First-principles data

HSE06 gives a Ga atom occupying a Zr lattice site neighboring a F interstitial (Ga$_{\mathrm{Zr}}$–F$_{\mathrm{i}}$) in monoclinic ZrO$_{2}$ (charge -1, spin 1/2, about C1 symmetry, nucleus: Zr with 7 O at 2.09 to 2.29 Å and 1 F at 2.15 Å, 2.22 Å from the atom with the most spin) (remark: this charge is never the stable one) a ⁹¹Zr quadrupole coupling constant C$_{Q}$ of -27.3 MHz, an electric field gradient asymmetry parameter of 0.58, a N↑ − N↓ in the atom's Voronoi cell of -0.015 electrons, an integrated s spin density inside the atomic PAW sphere of -0.003 electrons, a p-orbital spin population in the atom's PAW sphere of -0.001 electrons and an integrated d spin density inside the atomic PAW sphere of -0.011 electrons.